formula & symmetry & method & remark & energy of mixing from CaSr3Pd and CaSr3Ni in the I4mm structure [meV/atom] \\
\hline
orthorhombic PdNiSr₆Ca₂ & Amm2, #38 & optB86b-vdW & doubtful: it includes the strain energy of another functional's geometry & 0.299 \\